Computed values

LDA run on Ag1 Ni1 Ti1 (110) surface (I4mm, tetragonal), 13.4 Å film finished: work function = 4.74 eV
GGA-PBEsol run on Hf1 Mo1 Zr1, (100)-oriented slab, about 8 Å thick, with Sc for the outermost Zr finished: work function = 3.25 eV